Computed values

## C2H12Cl4N6Zn (P-1)
r2SCAN+rVV10 results
distance between the nearest nitrogen and hydrogen atoms: 1.01 Å
distance between the nearest carbon and nitrogen atoms: 1.33 Å
distance between the nearest zinc and chlorine atoms: 2.25 Å

## Tl7Sb2 (Im-3m)
r2SCAN+rVV10 results
volume: 29.7 Å³/atom

## orthorhombic cesium lead bromide
r2SCAN+rVV10 results
average partial charge on cesium by Bader partitioning: 0.86 e
average partial charge on lead by Bader partitioning: 1.20 e
average partial charge on bromine by Bader partitioning: -0.69 e

## IrNi3 (Pnma), 193Ir nuclear gamma resonance (NGR) spectrum
r²SCAN results
iridium isomer shift referenced to metallic iridium: 1.03 mm/s

## Ba3TeS2 (P-3m1)
r2SCAN+rVV10 results
volume: 35.8 Å³/atom

## C10H4ClNO2S2 (Pnma)
r2SCAN+rVV10 results
hole effective mass along [001]: 1.3 m_e
effective mass of holes in the b direction: 3.5 m_e
mh* along a: 3.9 m_e

## IrMo2Ti3 (Cmmm)
r²SCAN results
D(EF): 0.84 per eV per atom

## SnPd14Y (P4/mmm)
r²SCAN results
ρλ figure of merit along the worst transport axis: 14.8 ×10⁻¹⁶ Ω m²

## AuCu2PS4 (I-42m)
r²SCAN results
crystallographic density Dx: 5.49 g/cc

## HfZrNiSi2 (C2/m)
r²SCAN results
compression modulus: 170 GPa

## Ga2ZnY3 (P-3m1)
r²SCAN results
single-crystal elastic constant C11: 138 GPa
single-crystal elastic constant C12: 42.4 GPa
single-crystal elastic constant C13: 30.0 GPa
single-crystal elastic constant C33: 149 GPa
single-crystal elastic constant C44: 35.5 GPa
single-crystal elastic constant C14: -16.7 GPa

## Fe2Cs8O7 (P2_1/c)
r2SCAN+U results
effective hole mass along a direction tilted 14° from the normal to the b–c plane: 17 m_e
effective mass of holes in the b direction: 23 m_e
hole effective mass at 14° from the c axis: 38 m_e